DFT results

When SiB0.808C0.115 glass (2.485 g/cc) is calculated with r²SCAN+rVV10 (remark: a learned potential made the glass; this method failed its lab check; its conductivities tend to be low), the diffuson thermal conductivity (Allen-Feldman) at 300 K is 0.812 W/m·K and the α(300 K) is 0.388 mm²/s.
When H substituting for O in Ga2O3 glass (site average) is calculated with HSE06 (remark: this method failed its lab check; a learned potential made the glass), the effective on-site correlation energy U at charge 0 is -1.09 eV.
We ran r²SCAN+rVV10 on Nb-Zr-O glass (cation ratio Nb:Zr = 61:39) (remark: a learned potential made the glass; this method failed its lab check; its conductivities tend to be low) and found that its AF thermal conductivity at 600 K is 1.03 W/m·K.
When Se-Ge-As glass (19 at.% Ge and 17 at.% As, balance Se) is calculated with r²SCAN+rVV10 (remark: a learned potential made the glass), the average Born effective charge of As is 1.58 e, the average Born effective charge of Ge is 2.37 e and the average Born effective charge of Se is -1.12 e.
We ran r²SCAN+rVV10 on Si-Al-Mg-O glass (cation ratio Si:Al:Mg = 56:36:8) (remark: a learned potential made the glass; this method failed its lab check; its conductivities tend to be low) and found that its AF thermal conductivity at 600 K is 1.23 W/m·K.
We ran r²SCAN+rVV10 on amorphous Sb46As21Se33 (remark: a learned potential made the glass; this method failed its lab check; its conductivities tend to be low) and found that its AF thermal conductivity at 600 K is 0.170 W/m·K.
We ran r²SCAN+rVV10 on amorphous Ge35As17Te48 (remark: a learned potential made the glass; this method failed its lab check; its conductivities tend to be low) and found that its AF thermal conductivity at 100 K is 0.139 W/m·K, its AF thermal conductivity at 150 K is 0.145 W/m·K, its AF thermal conductivity at 200 K is 0.147 W/m·K, its AF thermal conductivity at 250 K is 0.149 W/m·K, its AF thermal conductivity at 400 K is 0.150 W/m·K and its AF thermal conductivity at 500 K is 0.150 W/m·K.
When glassy Co-B-W (30 at.% B and 15 at.% W, balance Co) is calculated with r²SCAN (remark: a learned potential made the glass), the phonon heat capacity Cv(500 K) in the harmonic approximation is 0.366 kJ/(kg K) and the phonon heat capacity Cv(600 K) in the harmonic approximation is 0.374 kJ/(kg K).